Q: What does r²SCAN give for an O atom (bonded to 1 In, 1 Ga and 1 Zn; 2.41 Å from the defect) at an O vacancy (charge +2; the missing O was bonded to 1 In, 1 Ga and 1 Zn; nearest metals In at 2.6 Å, Zn at 2.7 Å, Zn at 2.8 Å, Ga at 2.9 Å and In at 3.1 Å) in amorphous InGaZnO4 (cooled at 270 K/ps) (remark: not checked against measurements; a learned potential made the glass; includes a lasting rearrangement of the glass; without the cell's charged background, about 0.2 eV higher per unit of positive charge; with the core hole its sign may differ)?
A: The O 1s binding energy shift without final-state effects, relative to the O average in the defect-free film is -0.11 eV and the defect-induced initial-state shift in the O 1s binding energy of the same atom is 0.34 eV.